First-principles data

LAK on r2SCAN geometries predicts that a Ga atom (bonded to 4 O; 3.03 Å from the defect) at interstitial H (charge +1; as a hydroxyl; nearest metals In at 2.6 Å, In at 2.7 Å, Ga at 3.0 Å, Ga at 3.1 Å and Zn at 3.1 Å) in amorphous InGaZnO4 of low density (5.24 g/cm³) (remark: such values missed their lab check; a learned potential made the glass) has a ⁷¹Ga C_Q of -15.6 MHz.